{"formula": "CoAg", "sg": "P4/mmm", "xc": "MACE-MPA-0 (machine-learned potential)", "remark": "doubtful: the cell and its end members may not have kept one structure", "ΔH_mix from the Fm-3m end members Ag and Co [meV/atom]": 468.7}